{"compound": "Fe2Na2OS2", "space_group": "#139", "method": "DFT (LDA)", "magnetic moment [μB per atom]": 1.02}
{"compound": "VY4P2Se", "space_group": "#10", "method": "AM05", "magnetic moment [μB per atom]": 0.49}